Calculated properties

When the Sc + Rh system (two neutral atoms in free space) (lowest electronic state found, relative to the separate atoms) is calculated with scalar-relativistic LDA (remark: not checked against measurements), the two-body interaction energy at 1.2 Å separation is 31.43 eV, the two-body interaction energy at 1.3 Å separation is 15.23 eV, the two-body interaction energy at 1.4 Å separation is 5.203 eV, the two-body interaction energy at 1.5 Å separation is -0.826 eV, the two-body interaction energy at 1.6 Å separation is -4.310 eV and the two-body interaction energy at 1.8 Å separation is -7.112 eV.
We ran scalar-relativistic ωB97M-V on the O + Ge system (two neutral atoms in free space) (lowest electronic state found, relative to the separate atoms) (remark: not checked against measurements) and found that its two-body interaction energy at 0.15 Å separation is 8667.1 eV, its two-body interaction energy at 0.2 Å separation is 4936.4 eV, its two-body interaction energy at 0.25 Å separation is 3124.2 eV, its two-body interaction energy at 0.3 Å separation is 2114.5 eV, its two-body interaction energy at 0.35 Å separation is 1432.2 eV and its two-body interaction energy at 0.4 Å separation is 989.1 eV.
We ran scalar-relativistic MP2 on the Rh + Re system (two neutral atoms in free space) (lowest electronic state found, relative to the separate atoms) (remark: not checked against measurements; lacks spin-orbit coupling, which matters here; less sure, as one determinant describes the pair poorly) and found that its two-body interaction energy at 2 Å separation is -1.500 eV and its two-body interaction energy at 2.2 Å separation is -2.492 eV.
We ran scalar-relativistic ωB97M-V on the He + Hf system (two neutral atoms in free space) (lowest electronic state found, relative to the separate atoms) (remark: not checked against measurements; lacks spin-orbit coupling, which matters here) and found that its two-body interaction energy at 0.6 Å separation is 138.6 eV, its two-body interaction energy at 0.7 Å separation is 83.01 eV, its two-body interaction energy at 0.8 Å separation is 52.13 eV, its two-body interaction energy at 0.9 Å separation is 33.64 eV, its two-body interaction energy at 1 Å separation is 21.90 eV and its two-body interaction energy at 1.1 Å separation is 14.22 eV.
When an isolated pair of neutral Si and W atoms (lowest electronic state found, relative to the separate atoms) is calculated with scalar-relativistic MP2 (remark: not checked against measurements; lacks spin-orbit coupling, which matters here), the two-body interaction energy at 1.6 Å separation is 5.631 eV, the two-body interaction energy at 1.8 Å separation is -0.109 eV, the two-body interaction energy at 2 Å separation is -2.628 eV and the two-body interaction energy at 2.2 Å separation is -3.124 eV.
We ran scalar-relativistic LDA on an isolated pair of neutral Mn and Zn atoms (lowest electronic state found, relative to the separate atoms) (remark: not checked against measurements) and found that its two-body interaction energy at 1.2 Å separation is 34.81 eV, its two-body interaction energy at 1.3 Å separation is 22.70 eV, its two-body interaction energy at 1.4 Å separation is 14.62 eV, its two-body interaction energy at 1.5 Å separation is 9.506 eV, its two-body interaction energy at 1.6 Å separation is 6.243 eV and its two-body interaction energy at 1.8 Å separation is 2.472 eV.
We ran scalar-relativistic LDA on the Rh + Lu system (two neutral atoms in free space) (lowest electronic state found, relative to the separate atoms) (remark: not checked against measurements) and found that its two-body interaction energy at 0.35 Å separation is 10599.5 eV, its two-body interaction energy at 0.4 Å separation is 7234.1 eV, its two-body interaction energy at 0.45 Å separation is 5039.7 eV, its two-body interaction energy at 0.5 Å separation is 3527.6 eV, its two-body interaction energy at 0.6 Å separation is 1853.5 eV and its two-body interaction energy at 0.7 Å separation is 1045.0 eV.
When the C + Zn system (two neutral atoms in free space) (lowest electronic state found, relative to the separate atoms) is calculated with scalar-relativistic ωB97M-V (remark: not checked against measurements), the two-body interaction energy at 0.4 Å separation is 735.4 eV, the two-body interaction energy at 0.45 Å separation is 529.0 eV, the two-body interaction energy at 0.5 Å separation is 377.8 eV, the two-body interaction energy at 0.6 Å separation is 200.9 eV, the two-body interaction energy at 0.7 Å separation is 114.5 eV and the two-body interaction energy at 0.8 Å separation is 69.23 eV.
When an isolated neutral Ni–Ni atom pair (lowest electronic state found, relative to the separate atoms) is calculated with scalar-relativistic r2SCAN (remark: not checked against measurements), the two-body interaction energy at 0.6 Å separation is 625.0 eV, the two-body interaction energy at 0.7 Å separation is 354.0 eV, the two-body interaction energy at 0.8 Å separation is 211.8 eV, the two-body interaction energy at 0.9 Å separation is 126.1 eV, the two-body interaction energy at 1 Å separation is 74.62 eV and the two-body interaction energy at 1.1 Å separation is 43.86 eV.
When an isolated pair of neutral B and Ni atoms (lowest electronic state found, relative to the separate atoms) is calculated with scalar-relativistic MP2 (remark: not checked against measurements), the two-body interaction energy at 0.8 Å separation is 45.89 eV, the two-body interaction energy at 0.9 Å separation is 24.27 eV and the two-body interaction energy at 1.2 Å separation is 0.916 eV.
We ran scalar-relativistic MP2 on an isolated pair of neutral Ar and Xe atoms (lowest electronic state found, relative to the separate atoms) (remark: the same calculation in r2SCAN missed its lab check on noble gases' repulsion below 80 eV) and found that its two-body interaction energy at 0.4 Å separation is 3139.1 eV, its two-body interaction energy at 0.45 Å separation is 2293.0 eV, its two-body interaction energy at 0.5 Å separation is 1727.7 eV, its two-body interaction energy at 0.6 Å separation is 1013.1 eV, its two-body interaction energy at 0.7 Å separation is 616.0 eV and its two-body interaction energy at 0.8 Å separation is 401.3 eV.
We ran scalar-relativistic LDA on the Mg + Au system (two neutral atoms in free space) (lowest electronic state found, relative to the separate atoms) (remark: not checked against measurements) and found that its two-body interaction energy at 0.6 Å separation is 776.5 eV, its two-body interaction energy at 0.7 Å separation is 458.0 eV, its two-body interaction energy at 0.8 Å separation is 282.0 eV, its two-body interaction energy at 0.9 Å separation is 178.4 eV, its two-body interaction energy at 1 Å separation is 114.8 eV and its two-body interaction energy at 1.1 Å separation is 73.50 eV.
We ran scalar-relativistic ωB97M-V on the Mo + Ru system (two neutral atoms in free space) (lowest electronic state found, relative to the separate atoms) (remark: not checked against measurements) and found that its two-body interaction energy at 0.3 Å separation is 10914.9 eV, its two-body interaction energy at 0.35 Å separation is 7466.9 eV, its two-body interaction energy at 0.4 Å separation is 5236.2 eV, its two-body interaction energy at 0.45 Å separation is 3678.1 eV, its two-body interaction energy at 0.5 Å separation is 2666.6 eV and its two-body interaction energy at 0.6 Å separation is 1512.0 eV.
When an isolated pair of neutral Mn and Y atoms (lowest electronic state found, relative to the separate atoms) is calculated with scalar-relativistic PBE0 (remark: not checked against measurements), the two-body interaction energy at 1.2 Å separation is 37.85 eV, the two-body interaction energy at 1.3 Å separation is 22.87 eV, the two-body interaction energy at 1.4 Å separation is 13.77 eV, the two-body interaction energy at 1.5 Å separation is 8.033 eV, the two-body interaction energy at 1.6 Å separation is 4.695 eV and the two-body interaction energy at 1.8 Å separation is 1.606 eV.
We ran scalar-relativistic CCSD(T) on the N + Rb system (two neutral atoms in free space) (lowest electronic state found, relative to the separate atoms) (remark: not checked against measurements) and found that its two-body interaction energy at 0.15 Å separation is 8686.9 eV, its two-body interaction energy at 0.2 Å separation is 5034.7 eV, its two-body interaction energy at 0.25 Å separation is 3261.1 eV, its two-body interaction energy at 0.3 Å separation is 2187.2 eV, its two-body interaction energy at 0.35 Å separation is 1497.9 eV and its two-body interaction energy at 0.4 Å separation is 1055.2 eV.
We ran scalar-relativistic PBE0 on the B + Mg system (two neutral atoms in free space) (lowest electronic state found, relative to the separate atoms) (remark: not checked against measurements) and found that its two-body interaction energy at 1.3 Å separation is 8.423 eV, its two-body interaction energy at 1.4 Å separation is 5.677 eV, its two-body interaction energy at 1.5 Å separation is 3.642 eV, its two-body interaction energy at 1.6 Å separation is 2.195 eV, its two-body interaction energy at 1.8 Å separation is 0.582 eV and its two-body interaction energy at 2 Å separation is -0.235 eV.
We ran scalar-relativistic r2SCAN on the Kr + Au system (two neutral atoms in free space) (lowest electronic state found, relative to the separate atoms) (remark: not checked against measurements) and found that its two-body interaction energy at 1.4 Å separation is 41.26 eV, its two-body interaction energy at 1.5 Å separation is 26.95 eV, its two-body interaction energy at 1.6 Å separation is 17.54 eV, its two-body interaction energy at 1.8 Å separation is 7.292 eV, its two-body interaction energy at 2 Å separation is 2.943 eV and its two-body interaction energy at 2.2 Å separation is 1.142 eV.
When an isolated pair of neutral Ga and Se atoms (lowest electronic state found, relative to the separate atoms) is calculated with scalar-relativistic LDA (remark: not checked against measurements), the two-body interaction energy at 1.2 Å separation is 40.43 eV, the two-body interaction energy at 1.3 Å separation is 24.44 eV, the two-body interaction energy at 1.4 Å separation is 13.94 eV, the two-body interaction energy at 1.5 Å separation is 7.005 eV, the two-body interaction energy at 1.6 Å separation is 2.459 eV and the two-body interaction energy at 1.8 Å separation is -2.285 eV.
We ran scalar-relativistic ωB97M-V on an isolated pair of neutral Mg and Ar atoms (lowest electronic state found, relative to the separate atoms) (remark: not checked against measurements) and found that its two-body interaction energy at 0.125 Å separation is 10899.2 eV, its two-body interaction energy at 0.15 Å separation is 7987.1 eV, its two-body interaction energy at 0.2 Å separation is 4642.1 eV, its two-body interaction energy at 0.25 Å separation is 2918.7 eV, its two-body interaction energy at 0.3 Å separation is 1967.2 eV and its two-body interaction energy at 0.35 Å separation is 1407.9 eV.
When the Ar + Pb system (two neutral atoms in free space) (lowest electronic state found, relative to the separate atoms) is calculated with scalar-relativistic r2SCAN (remark: not checked against measurements), the two-body interaction energy at 0.3 Å separation is 8550.8 eV, the two-body interaction energy at 0.35 Å separation is 5775.1 eV, the two-body interaction energy at 0.4 Å separation is 4012.0 eV, the two-body interaction energy at 0.45 Å separation is 2857.0 eV, the two-body interaction energy at 0.5 Å separation is 2089.3 eV and the two-body interaction energy at 0.6 Å separation is 1197.3 eV.
When an isolated pair of neutral Xe and Cs atoms (lowest electronic state found, relative to the separate atoms) is calculated with scalar-relativistic CCSD(T) (remark: not checked against measurements), the two-body interaction energy at 4 Å separation is 0.047 eV.
We ran scalar-relativistic LDA on an isolated pair of neutral H and Ne atoms (lowest electronic state found, relative to the separate atoms) (remark: not checked against measurements) and found that its two-body interaction energy at 0.05 Å separation is 2138.3 eV, its two-body interaction energy at 0.07 Å separation is 1381.7 eV, its two-body interaction energy at 0.1 Å separation is 842.8 eV, its two-body interaction energy at 0.125 Å separation is 603.7 eV, its two-body interaction energy at 0.15 Å separation is 450.0 eV and its two-body interaction energy at 0.2 Å separation is 267.9 eV.
When the Cl + Ar system (two neutral atoms in free space) (lowest electronic state found, relative to the separate atoms) is calculated with scalar-relativistic MP2 (remark: not checked against measurements), the two-body interaction energy at 0.5 Å separation is 742.1 eV, the two-body interaction energy at 0.6 Å separation is 455.3 eV, the two-body interaction energy at 0.7 Å separation is 301.3 eV, the two-body interaction energy at 0.8 Å separation is 203.5 eV, the two-body interaction energy at 0.9 Å separation is 133.5 eV and the two-body interaction energy at 1 Å separation is 86.22 eV.
When the Rh + Bi system (two neutral atoms in free space) (lowest electronic state found, relative to the separate atoms) is calculated with scalar-relativistic ωB97M-V (remark: not checked against measurements; lacks spin-orbit coupling, which matters here), the two-body interaction energy at 2 Å separation is 1.087 eV, the two-body interaction energy at 2.2 Å separation is -0.921 eV and the two-body interaction energy at 2.4 Å separation is -1.685 eV.
When an isolated pair of neutral Mg and Zr atoms (lowest electronic state found, relative to the separate atoms) is calculated with scalar-relativistic ωB97M-V (remark: not checked against measurements), the two-body interaction energy at 1.8 Å separation is 5.839 eV, the two-body interaction energy at 2 Å separation is 3.190 eV, the two-body interaction energy at 2.2 Å separation is 1.619 eV, the two-body interaction energy at 2.4 Å separation is 0.721 eV and the two-body interaction energy at 2.6 Å separation is 0.245 eV.
We ran scalar-relativistic ωB97M-V on an isolated pair of neutral Na and Mn atoms (lowest electronic state found, relative to the separate atoms) (remark: not checked against measurements) and found that its two-body interaction energy at 0.15 Å separation is 9541.0 eV, its two-body interaction energy at 0.2 Å separation is 5431.3 eV, its two-body interaction energy at 0.25 Å separation is 3406.8 eV, its two-body interaction energy at 0.3 Å separation is 2306.9 eV, its two-body interaction energy at 0.35 Å separation is 1598.0 eV and its two-body interaction energy at 0.4 Å separation is 1102.4 eV.
We ran scalar-relativistic r2SCAN on the B + Br system (two neutral atoms in free space) (lowest electronic state found, relative to the separate atoms) (remark: not checked against measurements) and found that its two-body interaction energy at 1.5 Å separation is -2.078 eV and its two-body interaction energy at 1.6 Å separation is -3.451 eV.
When the Kr + Hf system (two neutral atoms in free space) (lowest electronic state found, relative to the separate atoms) is calculated with scalar-relativistic r2SCAN (remark: not checked against measurements; lacks spin-orbit coupling, which matters here), the two-body interaction energy at 3 Å separation is 0.199 eV, the two-body interaction energy at 3.25 Å separation is 0.109 eV and the two-body interaction energy at 3.5 Å separation is 0.068 eV.
We ran scalar-relativistic MP2 on the O + Cu system (two neutral atoms in free space) (lowest electronic state found, relative to the separate atoms) (remark: not checked against measurements) and found that its two-body interaction energy at 0.9 Å separation is 45.27 eV, its two-body interaction energy at 1 Å separation is 25.66 eV, its two-body interaction energy at 1.1 Å separation is 13.50 eV, its two-body interaction energy at 1.2 Å separation is 5.599 eV, its two-body interaction energy at 1.3 Å separation is 1.372 eV and its two-body interaction energy at 1.4 Å separation is -0.895 eV.
We ran scalar-relativistic r2SCAN on the Cl + Pt system (two neutral atoms in free space) (lowest electronic state found, relative to the separate atoms) (remark: not checked against measurements; lacks spin-orbit coupling, which matters here) and found that its two-body interaction energy at 1.6 Å separation is 3.471 eV, its two-body interaction energy at 1.8 Å separation is -1.771 eV and its two-body interaction energy at 2 Å separation is -3.401 eV.
When the Ar + Cr system (two neutral atoms in free space) (lowest electronic state found, relative to the separate atoms) is calculated with scalar-relativistic Hartree-Fock (remark: not checked against measurements), the two-body interaction energy at 0.5 Å separation is 885.6 eV, the two-body interaction energy at 0.6 Å separation is 524.2 eV, the two-body interaction energy at 0.7 Å separation is 313.9 eV, the two-body interaction energy at 0.8 Å separation is 189.9 eV, the two-body interaction energy at 0.9 Å separation is 121.6 eV and the two-body interaction energy at 1 Å separation is 82.59 eV.
We ran scalar-relativistic PBE0 on the Rh + Pt system (two neutral atoms in free space) (lowest electronic state found, relative to the separate atoms) (remark: not checked against measurements; lacks spin-orbit coupling, which matters here) and found that its two-body interaction energy at 1.1 Å separation is 155.1 eV, its two-body interaction energy at 1.2 Å separation is 96.38 eV, its two-body interaction energy at 1.3 Å separation is 60.22 eV, its two-body interaction energy at 1.4 Å separation is 36.37 eV, its two-body interaction energy at 1.5 Å separation is 21.35 eV and its two-body interaction energy at 1.6 Å separation is 11.90 eV.